{"formula": "Si(100)-(2×1) slab fully Br-capped at the dimers, one Br per dimer atom", "case": "etch step (*Si)2(*SiBr)SiBr + Br2(g) → (*Si)2SiBr2 + *SiBr2 (Br2 breaking the Si-Si dimer bond), surface area of 1.18 nm² per cell", "xc": "HSE06-D3(BJ)//r2SCAN+rVV10 with a ωB97M-V cluster correction", "remark": "r2SCAN+rVV10 missed its lab check on barriers; a ligand bridges two atoms, which the equation doesn't show; a lower path may exist", "reverse barrier [eV]": 1.02}
{"formula": "outward diffusion of O at the Al-terminated γ-TiAl(110) surface", "case": "indices of the four-atom cell, 1.5 O atoms/nm², from its most stable site up to 2.15 Å deep to that on the surface", "xc": "rev-vdW-DF2", "remark": "not checked against measurements", "overall barrier (without zero-point energy) [eV]": 1.08, "zero-point correction to the barrier [eV]": -0.02, "rate prefactor (300 °C) [s⁻¹]": 6.9e+12}
{"formula": "fcc Ir(111)/Ir(111) interface with 6.9 × 10¹⁴ N atoms/cm² between the two sides", "case": "stack given from the bottom upwards, close-packed rows parallel, two leads in alignment", "xc": "PBEsol+SOC + Landauer transport", "remark": "the same calculation in r2SCAN missed its lab check on sharp joins of pure metals; an idealized interface", "specific resistance [fΩ m²]": 0.649, "mean electron reflection probability [%]": 54.0, "Landauer conductance per area [×10¹⁵ S/m²]": 0.8327}
{"formula": "ZrO2 (polar orthorhombic, No. 29) doped with Ga and Ta on 6.25% and 6.25% of the cation sites respectively", "case": "relaxed lattice parameters and positions (zero stress), one Zr28Ga2Ta2O64 SQS, no configurational averaging", "xc": "DFT (LDA)", "remark": "not checked against measurements", "mean optical permittivity": 5.51}
{"formula": "V_O in TaN(001)/a-Al2O3/TaN(001) with 4.8×10¹⁴ cm⁻² extra O", "case": "in amorphous Al2O3, 4.1 Å from the outermost electrode layer at interface 1, site with 3 Al nearest neighbours, areal density 8.0×10¹³ cm⁻²", "xc": "LAK", "remark": "one site in one model", "number of Bader electrons that the electrode gains from the defect": 0.00}
{"formula": "a-GaZnO (Ga:Zn = 1:1)", "case": "O vacancy (charge +1; the missing O was bonded to 2 Ga and 1 Zn; nearest metals Zn at 1.9 Å, Ga at 2.1 Å, Ga at 2.3 Å, Ga at 3.2 Å and Zn at 3.2 Å)", "xc": "hybrid DFT (HSE06)", "remark": "not checked against measurements; a learned potential made the glass; it may ionize in a larger cell", "energy relative to the mean of the two neighbouring charge states (positive if this form is never stable) [eV]": 1.04}
{"formula": "(100) facet of HfF4", "case": "reaction Hf(HCOO)4* → Hf vacancy + Hf(HCOO)4(g) at a top Hf atom (originally bonded to 6 F), surface area of 1.52 nm² per cell", "xc": "RPBE//r2SCAN+rVV10", "remark": "not checked against measurements; a state may be metastable", "desorption energy of the etch product [eV]": 0.11}
{"formula": "amorphous In-Ga oxide (In:Ga = 3:1)", "case": "In atom (neighbours O at 2.04, 2.13, 2.13, 2.16 and 2.20 Å; nearest metal Ga at 3.20 Å; 3.71 Å from the defect) at interstitial H (charge +1; as a hydroxyl; nearest metals In at 2.6 Å, In at 2.7 Å, In at 2.8 Å, Ga at 2.9 Å and In at 3.5 Å)", "xc": "r2SCAN ΔSCF", "remark": "not checked against measurements; a learned potential made the glass; without the cell's charged background, about 0.2 eV higher per unit of positive charge", "core-level In 3d binding-energy shift (relative to its element's mean in the defect-free film) [eV]": -0.04}
{"formula": "dissociative electron ionisation of an isolated AlF2I molecule giving neutral AlF2, I⁺ and 2 outgoing electrons", "xc": "PBE0-D3(BJ)//ωB97X-D3(BJ)", "remark": "not checked against measurements", "thermochemical threshold energy at 0 K [eV]": 13.77}
{"formula": "conversion of [WO2(C2H4NO2)(OH)(H2O)] to [WO2(C2H4NO2)(C2H5NO2)(OH)] in water with uptake of C2H5NO2 and release of H2O", "case": "ligand, in any protonation state: glycinate", "xc": "ωB97M-V/SMD//B3LYP-D4 with 12 explicit outer waters plus a DLPNO-CCSD(T) correction found without them", "remark": "not checked against measurements, and ωB97M-V/SMD's mean absolute error on binding constants is 1.8 log units", "log10 of the equilibrium constant at 25 °C": -1.8}
{"formula": "otherwise H-covered Si(001)-2×1", "case": "reaction H* + Cl* → HCl(g) (recombinative desorption) at neighbouring atoms of two dimers in one row (Si-H and Ge-Cl), 2.36 nm² cell", "xc": "transition-state theory on rev-vdW-DF2//r2SCAN+rVV10", "remark": "r2SCAN+rVV10 missed its lab check on barriers; a lower path may exist; the saddle may be that of another motion", "log10 of the rate constant of crossing the barrier in s⁻¹ (400 °C)": -3.3, "log10 of the rate constant of crossing the barrier in s⁻¹ (600 °C)": 0.8, "log10 of the rate constant of crossing the barrier in s⁻¹ (800 °C)": 3.4, "log10 of the rate constant of crossing the barrier in s⁻¹ (1000 °C)": 5.2}
{"formula": "GeH2(SiH3)-SiH3 + H2O2 reaction in water (Ge–Si bond oxidation, cluster model of SiGe)", "case": "microsolvated by 3 additional H2O, c(etchant) = 1 mol/L, oxidation in multiple steps", "xc": "PBE0-D3(BJ)/SMD//B3LYP-D4", "remark": "this method missed its lab check; in ωB97M-V/SMD it lies below a neighboring minimum, so is no barrier from that side", "Gibbs energy of the first transition state relative to the separated reactants (Si-O forms and 2 H transfers, 25 °C) [kJ/mol]": 91.6}